DFT results

Task: estimate the binary-encounter-Bethe (BEB) theory on Hartree-Fock orbitals with an ωB97M-V threshold result for gaseous SiBr2I (name: dibromoiodosilyl radical) (remark: not checked against measurements).
Answer: total electron ionization cross section at 70 eV 15.5 Å², total electron ionization cross section at 100 eV 14.4 Å², total electron ionization cross section at 200 eV 10.6 Å², total electron ionization cross section at 500 eV 5.83 Å² and total electron ionization cross section at 1000 eV 3.44 Å²

Task: estimate the hybrid DFT (HSE06) result for a-Al2O3/a-InGa3Zn2O8 interface with a nearby oxygen vacancy (at a depth of 6.5 Å in amorphous InGa3Zn2O8 from interface 2, with 1 Ga, 2 In and 1 Zn nearest neighbors) (remark: one site in one model).
Answer: total spin magnetization in charge state +1 1 μ_B, shortest distance between neighbouring atoms across the vacancy, Ga-Zn, charge state +1 2.99 Å and maximum on-site spin moment from Hirshfeld partitioning, on Zn, charge state +1 0.28 μ_B

Task: estimate the r2SCAN with semicore states result for an In atom (bonded to 6 O at 2.07 to 2.33 Å) in amorphous In-Ga-Zn-O (In:Ga:Zn = 4:1:1) (defect-free, melt-quenched sample 3) (remark: such values missed their lab check, which had only other elements; a learned potential made the glass).
Answer: ¹¹⁵In quadrupolar coupling constant C_Q 213 MHz

Experiment gives Si (Fd-3m) a defect level below the conduction band of 0.59 eV (for S, double donor, D+ to D2+, DLTS) and a defect level below the conduction band of 0.32 eV (for S, substitutional double donor, first ionization (0/+)).
Q: What does HISS give for substitutional S in c-Si (N↑ − N↓ equivalent to 0 μB at q = +2 and 1 μB at q = +1) (remark: this method missed its lab check)?
A: The E(2+/+) - E_VBM is 0.80 eV and the E_CBM - E(2+/+) is 0.62 eV.

Task: estimate the PBE0-D3(BJ)/SMD//B3LYP-D4 result for the aq. reaction producing H2O + GeF(GeH3)2(OGeH3) from H2O2 + GeF(GeH3)3 (in pure water, 1 M undissociated molecules, continuum solvation only) (remark: checked against only a few measurements).
Answer: Δ_rG(25 °C) -349.1 kJ/mol

Task: estimate the rev-vdW-DF2//r2SCAN+rVV10 result for HfI4 adsorbed on amorphous MoO3 slab with a surface OH density of 4.1 per nm², modeling the native oxide on molybdenum (1.46 nm² supercell) (remark: not checked against measurements; includes a rearrangement of the surface; one patch of a glass that a learned potential made).
Answer: E_ads of the molecule (negative = bound) -1.22 eV

Task: estimate the r2SCAN-D4/SMD//B3LYP-D4 result for the SiON wet-etch step in which OH⁻ cleaves the Si-N bond of the model cluster Si(OSiH3)2(OH)-NHSiH3 in water (microsolvated by 3 extra waters, 1 mol/L etchant, associative route) (remark: this method missed its lab check; in ωB97M-V/SMD it lies below a neighboring minimum, so is no barrier from that side).
Answer: relative Gibbs energy of TS3 (Si-N scission and H transfer, 25 °C, separated reactants = 0) 15.6 kJ/mol

Q: What does optB88-vdW//rev-vdW-DF2 give for Ru(cymene)(tmm) adsorbed on Ru(0001) precovered with 7.5 O per nm² (1.59 nm² cell, cymene: p-cymene, tmm: trimethylenemethane) (remark: the same calculation in rev-vdW-DF2 missed its lab check on clean surfaces)?
A: The adsorption energy (negative values indicate binding) is -1.73 eV and the adsorption energy difference from the bare surface (positive if weaker) is 0.01 eV.